| formula | space group | functional | CBM effective mass [m0] |
|---|---|---|---|
| ZrLi₃Cl₇ | Cm | r²SCAN+rVV10 | 6.70 |
| Ba₄NaB₃N₆ | Im3̄m | DFT (r2SCAN) | 0.55 |
| C₁₅H₉N₃O₂ | P1̄ | r²SCAN+rVV10 | 4.70 |
| SrTi4N6 | Cmcm | DFT (r2SCAN) | 1.40 |
| Rb₂SeI₂Br₄ | I4/m | r²SCAN+rVV10 | 0.35 |
| Cu₂DyGdO₂Se₂ | P4mm | DFT (r2SCAN) | 0.29 |
| aluminum monoxycarbide | R3̄m | DFT (r2SCAN) | 0.32 |
| KAl₂O₆P | C2/c | DFT (r2SCAN) | 0.49 |
| Ti₁₁BaO₂₀ | P1̄ | r²SCAN+U | 13.00 |
| Sc₃Na₄AsS₈ | R3̄m | DFT (r2SCAN) | 1.10 |
| BaGeS₂ | P2₁/c | r²SCAN+rVV10 | 1.20 |
| In7Te10 | R32 | r²SCAN+rVV10 | 0.89 |
| Sr2Mg(BO3)2 | C2/m | DFT (r2SCAN) | 0.69 |
| Ag₃K₂CsSb₂ | R3̄m | r²SCAN+rVV10 | 0.29 |
| BeCaTeO₅ | C2/c | DFT (r2SCAN) | 0.62 |
| TaK₂PN₄ | I4̄ | DFT (r2SCAN) | 1.00 |
| Sr2CaP2 | Ibam | r²SCAN+rVV10 | 0.56 |
| La₃VO₈H₃ | P2₁/m | r²SCAN+U | 5.60 |
| melilite-type Be₂Sm₂GeO₇ | - | DFT (r2SCAN) | 0.53 |
| Zn₃CaO₄ | Amm2 | DFT (r2SCAN) | 0.27 |
| AuCs₂HCl₆ | I4/mmm | r²SCAN+rVV10 | 1.90 |
| Na-ordered P2-Co₂NaO₄ | Pmmn | r²SCAN+U | 2.50 |
| HfCrLiSe₄ | P2/m | DFT (r2SCAN) | 0.58 |
| Li₅AtCl₄ | P3m1 | DFT (r2SCAN) | 0.80 |